When an O vacancy near the interface of amorphous HfO<sub>2</sub> on monolayer WSe<sub>2</sub> (6.3 Å from interface 2 in a-HfO<sub>2</sub>, coordinated by 3 Hf) is calculated with r2SCAN+rVV10 (remark: one site in one model; one charge is only metastable; the defect moves or rebonds away from this site; not converged with the cell's size; a lower structure may be missing; the same calculation in HSE06 missed its lab check), the transition level above valence band of monolayer WSe2 (+2/+1) is 3.62 eV.